{"formula": "Hf₄TaSe₅Te₅", "sg": "No. 156", "case": "neutral interstitial fluorine, calculated in a cell of 45 atoms", "xc": "TASK", "remark": "doubtful: the cells may differ in a second way, such as a distortion that only some of them made, so their differences needn't come from the stated change", "near-Fermi-level density of states (DOS, window half-width ≈ 0.4 eV) [states/eV per atom]": 0.150}
{"formula": "copper metasilicate", "sg": "No. 51", "case": "titanium substitutional on copper, 1 in every 6 substituted", "xc": "r2SCAN+D3(BJ)", "remark": "not the ground state", "cell parameter a [Å]": 8.915, "cell parameter along the b axis [Å]": 2.842, "lattice parameter c [Å]": 4.546, "mean distance between the dopant and its 4 nearest neighbours [Å]": 1.956, "change in average atomic volume [%]": 1.606}